Simulation summary

According to PW91, CoFeNi [P3m1] has a density of states within about 0.2 eV of the Fermi level of 1.244 states/eV per atom, a mean Fermi velocity of 2.449 10⁵ m/s, a spin polarisation near the Fermi level of -63.21 % and a largest spin moment on one atom of 2.425 μB.

According to GGA-PBE, HfVO$_4$ [P4/mmm] (under an applied pressure of 3 GPa) has a density of states within about 0.2 eV of the Fermi level of 0.284 states/eV per atom, a spin polarisation near the Fermi level of 100 % and a largest spin moment on one atom of 1.228 μB.

At the r2SCAN+rVV10 level, HfZrCrN$_3$ [P3m1] (lattice parameters set to HfZrTiN$_3$ values) shows a density of states within about 0.2 eV of the Fermi level of 0.296 states/eV per atom, a spin polarisation near the Fermi level of -11.41 % and a largest spin moment on one atom of 2.605 μB.

At the GGA-PBE level, diniobium carbide [P$\bar{3}$m1] (-0.5% equibiaxial strain in (0001)) shows a density of states within about 0.2 eV of the Fermi level of 0.471 states/eV per atom, an energy relative to the unstrained cell of 0.993 meV/atom and a mean in-plane stress, positive in tension of -2.390 GPa.

According to GGA-PBEsol, DyZnTl [P6$_3$/mmc] has a density of states within about 0.2 eV of the Fermi level of 2.224 states/eV per atom, a spin polarisation near the Fermi level of -71.61 % and a largest spin moment on one atom of 4.668 μB.

According to GGA-PBEsol, TiIr$_2$PtSi$_4$ [Pm] (-3% uniaxial deformation along [010]) has a density of states within about 0.2 eV of the Fermi level of 0.483 states/eV per atom, an energy relative to the unstrained cell of 3.343 meV/atom and a uniaxial stress, positive in tension of -2.251 GPa.

At the r2SCAN meta-GGA level, TiMoS2Se2 [Pm] (on the lattice of WMoS2Se2) shows a density of states within about 0.2 eV of the Fermi level of 0.543 states/eV per atom.

According to GGA-PBEsol, NiIr [R$\bar{3}$m] (lattice parameters set to NiCu values) has a density of states within about 0.2 eV of the Fermi level of 1.301 states/eV per atom, a mean Fermi velocity of 3.757 10⁵ m/s and a largest spin moment on one atom of 0.000 μB.

At the GGA-PBEsol level, TaNF [Cmmm] shows a density of states within about 0.2 eV of the Fermi level of 0.431 states/eV per atom.

According to GGA-PBEsol, D022-TiGa$_3$ has a density of states within about 0.2 eV of the Fermi level of 0.361 states/eV per atom.

According to GGA-PBEsol, ThCr2Si2-type SrPd$_2$Sb$_2$ [I4/mmm] has a density of states within about 0.2 eV of the Fermi level of 0.371 states/eV per atom.

At the LAK level, GePb5C2 [R3m] shows a density of states within about 0.2 eV of the Fermi level of 0.279 states/eV per atom.